Calculated properties

We ran MACE-MPA-0 (machine-learned potential) on Sr3PtO4 in I4/mmm (on the lattice of Ba3PtO4) and found that its lowest optical phonon frequency at Γ (imaginary shown as negative) is -108.5 cm-1.

When Ta4GaZnC2 in P-6m2 is calculated with PBEsol, the lowest optical phonon frequency at Γ (imaginary shown as negative) is 57.43 cm-1, the phonon-limited in-plane resistivity ρ_ab at 300 K is 21.18 μΩ cm, the phonon contribution to the c-axis resistivity at 300 K is 70.88 μΩ cm, the λ_ep is 0.341 and the mean free path of electrons at 300 K is 7.645 nm.

When InAl4SbAs4 in R3m (+1% biaxial strain in the (11-20) plane) is calculated with LDA, the lowest optical phonon frequency at Γ (imaginary shown as negative) is 38.22 cm-1.

When Mn2FePb in F-43m is calculated with r2SCAN (remark: not the ground state; doubtful), the lowest optical phonon frequency at Γ (imaginary shown as negative) is -209.8 cm-1.

We ran HSE06 on Ta2Nb2CN in P3m1 and found that its lowest optical phonon frequency at Γ (imaginary shown as negative) is 75.85 cm-1.

When PdNiIn2 in Fm-3m is calculated with PBEsol, the lowest optical phonon frequency at Γ (imaginary shown as negative) is 98.51 cm-1.

When thortveitite (Sc2Si2O7) (+1.5% biaxial strain in the (100) plane) is calculated with PBEsol, the lowest optical phonon frequency at Γ (imaginary shown as negative) is 138.2 cm-1, the direction-averaged optical dielectric constant is 3.594 and the static refractive index n(0) averaged over directions is 1.896. In the lab, unstrained Sc2Si2O7 (C2/m) shows a refractive index of 1.803 (at 589 nm, greatest principal value).

We ran PET-MAD-S 1.6 (machine-learned potential) on Hf2ZnAl3 in R-3m and found that its lowest optical phonon frequency at Γ (imaginary shown as negative) is 123.0 cm-1.

When Mg2HgSeTe2 in Cm (on the lattice of Cd2HgSeTe2) is calculated with MACE-MPA-0 (machine-learned potential), the lowest optical phonon frequency at Γ (imaginary shown as negative) is 37.98 cm-1.

When VPt3 in Pm-3m (+3% uniaxial strain along [001]) is calculated with r2SCAN, the lowest optical phonon frequency at Γ (imaginary shown as negative) is 98.87 cm-1.

When CsRbK2Se2 in P4mm is calculated with PET-MAD-S 1.6 (machine-learned potential), the lowest optical phonon frequency at Γ (imaginary shown as negative) is 42.19 cm-1.

When CdSiF6 in R-3 is calculated with PBEsol, the lowest optical phonon frequency at Γ (imaginary shown as negative) is 113.7 cm-1, the direction-averaged optical dielectric constant is 2.199, the static refractive index n(0) averaged over directions is 1.483 and the birefringence n_∥ − n_⊥ relative to the optic axis is 0.009.